Simulation summary

At the r²SCAN level, FeNi3Ag [Cmcm] shows a theoretical band-gap energy of 0.00 eV. According to HSE, Zr2Al3 [Fdd2] (-3% (001) biaxial strain) has a theoretical band-gap energy of 0.00 eV.